Simulation summary

## pristine Si(001)(2×1), reaction H2O(g) → OH* + H* (dissociative adsorption) at facing atoms of two dimer rows (bare Si and bare Si), cell area 2.36 nm²
r²SCAN+rVV10 results
change in the cell's outward dipole (at the transition state, from the surface before the step): 0.26 e Å
Hirshfeld charge of the reacting O atom (at the transition state): -0.19 e
Hirshfeld charge of the reacting H atom (at the transition state): 0.05 e

## amorphous In-Ga-Zn-O (In:Ga:Zn = 5:1:3), O atom (bonded to 3 In at 2.05 to 2.16 Å), pristine, quenched model 6
r²SCAN results
remark: such values missed their lab check; a learned potential made the glass
quadrupole coupling C_Q of ¹⁷O: 5.61 MHz
field-gradient asymmetry η: 0.22

## a-InGaO (In:Ga = 1:1), O atom (bonded to 2 In and 2 Ga; 3.26 Å from the defect) at an O vacancy (charge +2; the missing O was bonded to 1 In and 3 Ga; nearest metals Ga at 2.2 Å, Ga at 2.3 Å, Ga at 2.3 Å, In at 2.7 Å and Ga at 3.0 Å)
r²SCAN results
remark: not checked against measurements; a learned potential made the glass; without the cell's charged background, about 0.2 eV higher per unit of positive charge; with the core hole its sign may differ
initial-state O 1s binding-energy shift (relative to its element's mean in the defect-free film): 0.43 eV
initial-state O 1s binding-energy shift (relative to the same atom without the defect): 0.29 eV

## α-cristobalite SiO2(101) with 4.9 single silanols per nm², band of the Si-O stretch of O bonded to Hf and Si (mixed with the Hf-O stretch of O bonded to Hf and Si; one mode per cell) at the reacting site before the step O-Hf(C5H5)2Cl* + H2O → O-Hf(C5H5)2(OH)* + HCl (earlier: HfCp2Cl2 binds at O-H and loses Cl as HCl), 1.6 nm² cell
r²SCAN+rVV10 results
remark: not checked against measurements
infrared intensity (per cell, field normal to the surface): 440 km/mol

## reaction Ru(CH2CHCHCH2)(PhEt)* + O* → Ru(PhEt)* + CH2CHCHCH2O* on Ru(0001), PhEt: ethylbenzene
RPBE//rev-vdW-DF2 results
remark: a bond is so stretched that an adsorbate may be little more than its pieces; the barrier may be far too high, as the path may not begin at the reactant's lowest pose; only an estimate, as no saddle converged
activation barrier from the separately adsorbed reactants: 2.47 eV

## sapphire (aluminium oxide), Ca on the Al site next to H in an interstitial position, charge +2, spin 1, about C1 symmetry, nucleus: O with 3 Al at 1.87 to 1.97 Å, 1 O at 2.14 Å and 1 Ca at 2.16 Å, 5.79 Å from the atom with the most spin
DD-PBE0 on HSE06 geometries results
isotropic ¹⁷O hyperfine coupling a: -36.1 MHz
axial ¹⁷O hyperfine coupling b (A∥ = a + 2b): -38.7 MHz
quadrupole coupling eQVzz/h of ¹⁷O: -7.51 MHz
net spin on the atom (in its Voronoi cell): 0.464 electrons

## amorphous TiO2, one triplet O2 molecule, at one cell's lowest site, centred 2.29 Å from the nearest atom of the undisturbed glass, closest contact O to O 2.48 Å
r²SCAN on r²SCAN+rVV10 geometries results
remark: not checked against measurements; a learned potential made the glass; bonds of the glass change; the search can miss sites where the gas takes an electron or reacts
solution energy (from the free gas, negative if bound): 1.25 eV

## 1,3-cyclohexadiene molecule adsorbed on the (111) surface of platinum, chd: 1,3-cyclohexadiene
detailed balance with unit sticking on optB88-vdW//rev-vdW-DF2 results
remark: the same calculation in rev-vdW-DF2 missed its lab check on binding energies
log10 of the desorption rate constant in s⁻¹ (200 °C): -5.5
log10 of the desorption rate constant in s⁻¹ (300 °C): -1.3
log10 of the desorption rate constant in s⁻¹ (400 °C): 1.6